Computed values

r2SCAN+SOC predicts that conduction electrons in cubic CaKCl<sub>3</sub> has a Seebeck coefficient at 600 K (doping 1e+18 per cm³) of -485 μV/K, a Seebeck coefficient at 600 K (doping 1e+19 per cm³) of -290 μV/K and a Seebeck coefficient at 600 K (doping 1e+20 per cm³) of -119 μV/K.
DFT (r2SCAN) predicts that the Ba-Cu-Al compound BaCuAl<sub>2</sub> (space group Cmcm) has a root mean square Fermi speed of 0.58 ×10⁶ m/s, a coupling weighted logarithmic mean phonon energy of 15 meV, a coupling weighted root mean square phonon energy of 20 meV, a lambda times mean square phonon energy of 170 meV², a phonon energy below which half of lambda lies of 17 meV and a highest phonon energy of 42 meV.
DFT (r2SCAN) predicts that TbAl<sub>2</sub>Si<sub>2</sub> (terbium aluminum silicide) (space group P-3m1) has a resistivity at 300 K of 15.0 μΩ cm.
HSE06+SOC predicts that ordered CdSe<sub>0.5</sub>S<sub>0.5</sub> (space group P-4m2) has a undoped Seebeck coefficient (900 K) of -664 μV/K.
DFT (r2SCAN) gives MoHoO4Cl (space group C2/m) a vibrational free energy (50 K) of 62 meV/atom, a vibrational free energy (100 K) of 59 meV/atom, a vibrational free energy (200 K) of 45 meV/atom, a vibrational free energy (298 K) of 24 meV/atom, a vibrational free energy (600 K) of -80 meV/atom and a vibrational free energy (1000 K) of -273 meV/atom.
HSE06+SOC gives electrons in SiO2 (space group C2221) a Seebeck coefficient at 900 K (doping 1e+18 per cm³) of -559 μV/K, a Seebeck coefficient at 900 K (doping 1e+19 per cm³) of -362 μV/K and a Seebeck coefficient at 900 K (doping 1e+20 per cm³) of -176 μV/K.
r2SCAN+SOC gives conduction electrons in glaserite-type V<sub>2</sub>LuK<sub>3</sub>O<sub>8</sub> a highest power factor over relaxation time (300 K) of 9.4 ×10¹⁰ W/(m K² s), a highest power factor over relaxation time (600 K) of 21 ×10¹⁰ W/(m K² s) and a highest power factor over relaxation time (900 K) of 26 ×10¹⁰ W/(m K² s).
DFT (r2SCAN) gives BaZnSe<sub>2</sub>O<sub>8</sub> (space group R-3) a strongest infrared line of 853 cm-1, a strongest infrared line's intensity of 1945 km/mol, a total infrared intensity of 5037 km/mol and a highest polar longitudinal frequency of 911 cm-1.